Calculated properties

Crystal, Case, Theory, Remark, Result
layered hexagonal (held flat) ZnO with Mg on 25% of the cation sites, "stress-free, one quasi-random Zn36Mg12O48 cell", DFT-r2SCAN, not checked against measurements, lattice parameter a 3.441 Å; unit-cell dimension along the c axis 4.378 Å
polar orthorhombic (Pca21) Hf0.5Zr0.5O2 with Ge on 6.25% of the cation sites, "stress-free, one quasi-random Hf15Zr15Ge2O64 cell", DFT-PBEsol, not checked against measurements, lattice parameter a 5.267 Å; b lattice parameter 5.014 Å; unit-cell dimension along the c axis 5.045 Å
zinc blende GaN with Gd on 25% of the cation sites, "stress-free, one quasi-random Ga36Gd12N48 cell", DFT (LDA), not checked against measurements, lattice parameter a 4.648 Å
Ruddlesden–Popper (RP) compound Ba3Zr2O7, "I4/mmm film, (001) orientation, biaxial strain of 0%, a ≤ b along the ideal Ruddlesden-Popper axes", r²SCAN+rVV10, not checked against measurements; functionals give different space groups, lattice parameter a 4.191 Å; b-axis lattice constant 4.191 Å; length of lattice vector c 21.790 Å; V_cell/Z 191.40 Å^3; mean metal–anion–metal bridging angle between octahedra 178.9 degrees